Calculated properties

Ba₂SeS (space group #123) (+3.6% (001) biaxial strain) was studied in PBEsol (remark: without LO-TO splitting), where its highest-frequency Γ mode without LO–TO splitting equals 159 cm⁻¹. Within PBEsol, WTi₅C₃ (space group #8) (+1.12% shear, axes [010] and [100]) is found to have a calculated band gap of 0.00 eV.